Computed values

The reaction MoF6 → MoF5* + F* at a full inhibitor layer of butylphosphonic acid (bound by BuPO3H2 + OH* → PC4H10O3* + H2O; 5.4 per nm²), less one molecule per cell, on non-crystalline Al2O3 with 7.2 surface OH groups per square nanometer (A = 1.11 nm² per cell) was studied in r2SCAN+rVV10 (remark: an unconfirmed saddle; one patch of a glass that a learned potential made; the reference layer relaxed to a lower form; the slab has a lower form), where its Bader charge on the reacting Al atom in the transition state equals 2.59 e, its Bader charge on the reacting O atom in the transition state equals -1.40 e, its Bader charge on the reacting Mo atom in the transition state equals 3.17 e and its Bader charge on the reacting F atom in the transition state equals -0.66 e.